When the etch step (*NH)SiF(CH3)2 + HF(g) → *NH2 + SiF2(CH3)2(g) (HF breaking the last Si-N back bond) on SiO₂(101) surface in the α-cristobalite phase with a silanol number of 4.9 OH/nm² (single silanols) (1.63 nm² cell) is calculated with transition-state theory on r²SCAN+rVV10 (remark: this method missed its lab check on barriers), the log10 of the rate of passage through the TS in s⁻¹ per free site from the gas-phase reactant at 1 Torr and 25 °C is 0.1, the log10 of the rate of passage through the TS in s⁻¹ per free site from the gas-phase reactant at 1 Torr and 250 °C is 1.2, the log10 of the rate of passage through the TS in s⁻¹ per free site from the gas-phase reactant at 1 Torr and 600 °C is 1.9, the log10 of the elementary-step rate constant in s⁻¹ from the adsorbed state at T = 25 °C is 3.5, the log10 of the elementary-step rate constant in s⁻¹ from the adsorbed state at T = 250 °C is 7.2 and the log10 of the elementary-step rate constant in s⁻¹ from the adsorbed state at T = 600 °C is 9.1.